formula & case & theory & remark & ΔE$_{rxn}$ per additional molecule for a coverage change from 3.97 to 4.54 nm⁻² (exothermic if negative) [eV] & ΔE$_{rxn}$ per additional molecule for a coverage change from 4.54 to 5.29 nm⁻² (exothermic if negative) [eV] \\
\hline
bare Ru(0001) & ordered monolayer of the alkyne C20H38 (R-C≡CH → RCC* + ½ H2, R = octadecyl) & optB88-vdW on rev-vdW-DF2 geometries & not checked against measurements; a small difference, which magnifies errors & -3.4 & -3.6 \\